HSE06 on r2SCAN geometries gives a Zn atom (bonded to 3 O and 1 H; to 4 O without the defect; 1.77 Å from the defect) at an O vacancy holding one H (charge -1; as H on metal; the missing O was bonded to 1 Ga and 3 Zn; nearest metals Ga at 1.7 Å, Zn at 1.8 Å, Zn at 2.1 Å, Ga at 3.7 Å and In at 3.7 Å) in reduced-density amorphous InGaZnO4 (ρ = 4.75 g cm⁻³) (remark: such values missed their lab check; a learned potential made the glass; it may ionize in a larger cell; metals trap two of the electrons, and in HSE06 such forms are almost never as stable as charge +1) a nuclear quadrupole coupling constant C_Q of ⁶⁷Zn of -20.7 MHz.